First-principles data

Task: estimate the Boltzmann equation in r2SCAN, with O's mass set to 79 result for Zn3BeO4 (I-42m) (temperature: 300, mass of: O, mass: 79.0).
Answer: off-diagonal share of the phonon thermal conductivity at 300 K from r2SCAN Boltzmann transport with one atomic species assigned a different mass 0.88 %, r2SCAN BTE 4ph share of heat-carrying phonon scattering at T = 300 K with mass substitution on one element 9.5 %, phonon MFP at 50% κL accumulation at 300 K from the r2SCAN BTE with the atomic mass of one element modified 78.5 nm, lattice thermal conductivity along the a axis at 300 K from the Boltzmann transport equation in r2SCAN with the atomic mass of one element changed 23.00 W m-1 K-1, κL along b at 300 K (r2SCAN, phonon BTE, modified mass for one element) 23.00 W m-1 K-1 and κL along c at 300 K (r2SCAN BTE, mass of one atomic species changed) 20.21 W m-1 K-1

Task: estimate the r²SCAN result for B2 AgY.
Answer: bulk resistivity at room temperature 18.2 micro-ohm cm

Q: What does AMSET without the carriers' screening of phonons (r2SCAN's bands fitted to HSE06's, with spin-orbit coupling) give for Y2TeSe2 (Immm)?
A: The AMSET-calculated hole mobility μh at 600 K is 12 cm²/Vs, the (S²σ)_max for hole doping (AMSET, T = 600 K) is 6.9 μW/(cm K²), the AMSET-predicted Seebeck coefficient α at nh = 10¹⁹ cm⁻³ and T = 600 K is 360 uV/K, the p-type zT_max at 600 K for an assumed κ_lat is 0.31, the μh (AMSET, 600 K, second-best axis) is 13 cm²/Vs and the inverse hole lifetime due to polar phonons in the impurity-free crystal at 600 K is 246.4 per ps.

Q: What does r²SCAN give for orthorhombic RbYSe2O6(101) surface (Pnma, no. 62)?
A: The ionization potential (IP) is 5.15 eV.

Q: What does HSE06 give for monoclinic Be2Ge2Sb3P (C2, no. 5) (carriers: both)?
A: The HSE06 electron effective mass along the lightest direction is 0.23 m₀, the HSE06 conduction-band effective mass in the heavy-mass direction is 0.73 m₀, the assured electron DOS mass mde calculated with the HSE06 hybrid functional is 0.34 m₀, the n-type Fermi surface complexity factor Nv*K* from HSE06 is 1, the assured electron Fermi-surface complexity factor Nv*K* at the HSE06 level is 1 and the minimum same-k energy spacing from the lowest conduction band to the next near the conduction band minimum in HSE06 is 0.05 eV.

Q: What does r2SCAN+rVV10 give for 1T-TiLiSe2?
A: The ρ is 4.77 g/cm³, the energy relative to competing phases is -17 meV/atom, the E_coh is 4.41 eV/atom and the total DOS at the Fermi energy is 0.26 per eV per atom.

Task: estimate the r2SCAN+rVV10 result for tetragonal thorium germanate (I4_1/a, no. 88).
Answer: maximum acousto-optic figure of merit M2 for longitudinal waves 0.69 10⁻¹⁵ s³/kg, maximum Brillouin figure of merit n⁷p²/(ρv) 7.5 10⁻⁹ m² s/kg, pressure coefficient of the mean refractive index -0.11 10⁻³ per GPa and max. stress optical coefficient (SOC) 6.62 per TPa

Q: What does r²SCAN give for rhombohedral AuPt8Ce3 (R3m, no. 160)?
A: The ρ is 15.91 g/cm³, the energy relative to competing phases is -28 meV/atom, the E_coh is 6.07 eV/atom and the total DOS at the Fermi energy is 0.98 per eV per atom.

Q: What does Boltzmann equation in PET-MAD, on a structure that the potential relaxed and DFT didn't give for rhombohedral rhodium(III) oxide (R-3c, no. 167) (temperature: 300)?
A: The mean lattice thermal conductivity κL at 300 K (BTE, machine learning potential) is 62.27 W m-1 K-1, the highest principal lattice thermal conductivity at 300 K from the Peierls–Boltzmann equation with a machine-learned force field is 63.53 W m-1 K-1, the lattice contribution to the thermal conductivity at 300 K, minimized over direction (Boltzmann equation, ML interatomic potential) is 59.76 W m-1 K-1, the ratio of maximum to minimum directional lattice thermal conductivity at 300 K from the Boltzmann transport equation with a machine learning interatomic potential is 1.06, the mean phonon thermal conductivity κph at 300 K for isotopically pure material (Boltzmann transport, machine-learned force field) is 62.31 W m-1 K-1 and the mean frequency-normalised phonon linewidth at 300 K from MLIP-based Boltzmann transport is 0.46 %.

Experimentally, MgAl2O4 (Fd-3m) has a thermal conductivity of 14.6 W/(m K) (spinel, 298 K).
Task: estimate the Boltzmann equation in r2SCAN result for magnesium aluminate spinel (Fd-3m, no. 227).
Answer: wave-like tunneling fraction of the lattice thermal conductivity at 300 K from the Boltzmann transport equation with r2SCAN 3.40 %, κL anisotropy (max/min) at 300 K from the r²SCAN phonon BTE 1.00, lowest directional κL at 300 K (r2SCAN, phonon BTE) 35.72 W m-1 K-1, average frequency-normalised phonon linewidth at 300 K (Boltzmann transport, r2SCAN) 0.77 % and κl,avg at T = 300 K (r²SCAN) 35.72 W m-1 K-1

Q: What does r2SCAN+rVV10 give for cubic ordered MgTe0.25Se0.75 (P-43m, no. 215)?
A: The formation energy per atom is -1.33 eV/atom.

Q: What does r2SCAN, with independent particles give for Fe4Ge3As (Pm) (gap: HSE06, wavelength: 248, period: 100, width: 30, height: 150)?
A: The index of refraction of the film at 248 nm is 2.52 and the optical constant k of the film at 248 nm is 2.79.

Task: estimate the phonons at Γ and the response to a field (r2SCAN+U) result for tetragonal Cu2Sr5O8 (I4/mmm, no. 139).
Answer: static dielectric constant used in AMSET 13.9 and effective energy of the polar optical phonons 44 meV

Q: What does r²SCAN give for orthorhombic SnTiO4(010) surface (Cmm2, no. 35)?
A: The ionization potential (IP) is 7.58 eV.

Task: estimate the HSE06 result for PrZnSbO (P4/nmm).
Answer: average volume per atom 21.2 Å³/atom

Q: What does HSE06, with r2SCAN's spin-orbit correction give for rhombohedral ordered Sr0.8Ca0.2O (R-3m, no. 166) (wavelength: 248, thickness: 2000, diameter: 50, bias: 3, gap: HSE06, bands: semilocal)?
A: The calculated energy gap of the photodiode's absorbing layer is 4.81 eV.